Simulation summary

We ran DFT-HSE06 on a Ga–B defect pair (Ga_{Al}–B_{Al}) in w-aluminum nitride (charge +1, spin 1/2, about C1 symmetry, nucleus: Al with 4 N at 1.87 to 1.90 Å, 1.9 Å from the atom with the most spin) (remark: the isotropic part lacks core polarization) and found that its principal ²⁷Al hyperfine value (smallest in size) is -21.7 MHz, its principal ²⁷Al hyperfine value (middle in size) is -25.5 MHz and its principal ²⁷Al hyperfine value (largest in size) is -26.2 MHz.
We ran DFT-HSE06 on Zr on Al's site next to Zr on Al's site in alpha-Al2O3 in R-3c (charge +1, spin 1/2, about D3 symmetry, nucleus: Al with 6 O at 1.83 to 2.01 Å, 3.51 Å from the atom with the most spin, mean of 6 alike) (remark: the isotropic part lacks core polarization) and found that its principal ²⁷Al hyperfine value (smallest in size) is 1.80 MHz, its principal ²⁷Al hyperfine value (middle in size) is 1.83 MHz and its principal ²⁷Al hyperfine value (largest in size) is 2.93 MHz.